CuMgO2 (space group I41/amd) by r2SCAN+U -> field gradient Vzz (Cu) -16.7 ×10²¹ V/m², field gradient's asymmetry (Cu) 0.00, quadrupole coupling size (Cu) 89.1 MHz, highest NQR line (Cu) 44.5 MHz, field gradient Vzz (Mg) 1.94 ×10²¹ V/m², field gradient's asymmetry (Mg) 0.00
Ca3TcO6 (space group R-3) by DFT (r2SCAN) -> mean Bader basin volume (Ca) 12.0 Å³, mean Bader basin volume (Tc) 9.0 Å³, mean Bader basin volume (O) 15.4 Å³